Computed values

HSE06 on r2SCAN geometries predicts that a Zn atom (bonded to 5 O at 1.95 to 2.37 Å) in amorphous InGaZnO4 (defect-free, quenched sample 7) (remark: such values missed their lab check; a learned potential made the glass; the sign means little, as η is near 1) has a ⁶⁷Zn NMR quadrupolar coupling parameter C_Q of 13.9 MHz.